{"compound": "monoclinic HfO2", "space_group": "P21/c", "system": "interstitial Fe, charge 0, spin 1, about C1 symmetry, nucleus: O with 1 Fe at 2.02 Å and 3 Hf at 2.11 to 2.17 Å, 2.02 Å from the atom with the most spin", "method": "DD-PBE0 on HSE06 geometries", "isotropic ¹⁷O hyperfine coupling a [MHz]": -10.8, "axial ¹⁷O hyperfine coupling b (A∥ = a + 2b) [MHz]": -3.25, "quadrupole coupling eQVzz/h of ¹⁷O [MHz]": -1.66, "net spin on the atom (in its Voronoi cell) [electrons]": 0.024}
{"compound": "α-quartz silica", "system": "fluorine substitutional on oxygen complexed with a germanium substitutional on silicon, charge 0, spin 1/2, about C1 symmetry, nucleus: O with 2 Si at 1.61 to 1.62 Å, 2.8 Å from the atom with the most spin", "method": "r²SCAN on HSE06 geometries", "remark": "in a test radical the isotropic part was over 25% off the all-electron value", "isotropic ¹⁷O hyperfine coupling a [MHz]": -67.2, "axial ¹⁷O hyperfine coupling b (A∥ = a + 2b) [MHz]": -9.18}
{"compound": "sapphire (aluminum oxide)", "system": "fluorine substitutional on oxygen complexed with an aluminum vacancy, charge 0, spin 1, about C1 symmetry, nucleus: O with 4 Al at 1.86 to 2.07 Å, 2.28 Å from the atom with the most spin", "method": "DFT-HSE06", "isotropic ¹⁷O hyperfine coupling a [MHz]": -17.3, "axial ¹⁷O hyperfine coupling b (A∥ = a + 2b) [MHz]": -12.3, "quadrupole coupling eQVzz/h of ¹⁷O [MHz]": 3.41, "field-gradient asymmetry η": 0.72, "net spin on the atom (in its Voronoi cell) [electrons]": 0.141, "net s spin on the atom (in its PAW sphere) [electrons]": 0.005}